Calculated properties

TASK gives N3≡Ga• + SH near the polar-face SiO2/GaN interface (0.7 Å inside GaN from interface 1, SiO2/GaN on the (0001) Ga face) (remark: one site in one model; one charge is only metastable; a lower structure may be missing; the passivant also bonds to other atoms; a nearby site is lower; a lower state of another sort isn't counted; its depth differs with its charge; the same calculation in HSE06 missed its lab check) an energy of the +1/0 transition level relative to the valence-band edge of GaN of -0.17 eV.

r²SCAN gives F at the N site near the Si3N4-on-GaN polar-face interfaces (1.2 Å inside GaN from interface 1, Si3N4/GaN on the (0001) Ga face) (remark: one site in one model; the same calculation in HSE06 missed its lab check) an energy of the +2/0 transition level relative to the valence-band edge of GaN of 2.03 eV.

HSE06 predicts that a near-interface V_N–H defect in the Al2SiO5/GaN(0001) stack (1.5 Å inside GaN from interface 1, Al2SiO5/GaN on the (0001) Ga face) (remark: one site in one model; one charge is only metastable; includes a wider rearrangement of the stack; its depth differs with its charge; this method missed its lab check) has an energy of the -1/-2 transition level relative to the valence-band edge of GaN of 3.85 eV.

TASK predicts that V_N near the HfO2/GaN(0001) interface (in GaN, 1.5 Å from interface 1 (GaN (0001), Ga face, against HfO2), 4 Ga neighbours) (remark: one site in one model; one charge is only metastable; not converged with the cell's size; the same calculation in HSE06 missed its lab check) has an energy of the -1/-2 transition level relative to the valence-band edge of GaN of 3.59 eV, an energy of the -1/-3 transition level relative to the valence-band edge of GaN of 3.48 eV and an energy of the -2/-3 transition level relative to the valence-band edge of GaN of 3.38 eV.

HISS predicts that a near-interface O vacancy complexed with 2 H atoms at Al2O3/GaN(0001) (2.7 Å inside the a-Al2O3 layer, measured from interface 1 with the Ga-face (0001) of GaN) (remark: one site in one model; the passivant doesn't stay bonded at the defect; includes a wider rearrangement of the stack; the same calculation in HSE06 missed its lab check) has an energy of the +4/+2 transition level relative to the valence-band edge of GaN of 1.70 eV.

r²SCAN gives an Al vacancy near the heterointerface of Al0.25Ga0.75N grown pseudomorphically on GaN(0001) (1.0 Å inside Al0.25Ga0.75N, measured from interface 2 with the N-polar (000-1) face of GaN, bonded to 4 N) (remark: one site in one model; the defect moves or rebonds away from this site; the same calculation in HSE06 missed its lab check) an energy of the +3/0 transition level relative to the valence-band edge of GaN of 0.11 eV.

HISS predicts that an N vacancy near the heterointerface of Al0.5Ga0.5N grown pseudomorphically on GaN(0001) (in GaN, 1.6 Å from interface 1 (GaN (0001), Ga face, against Al0.5Ga0.5N), 4 Ga neighbours) (remark: one site in one model; a metastable level in HSE06; the same calculation in HSE06 missed its lab check) has an energy of the +3/+2 transition level relative to the valence-band edge of GaN of 0.91 eV and an energy of the +2/+1 transition level relative to the valence-band edge of GaN of 0.85 eV.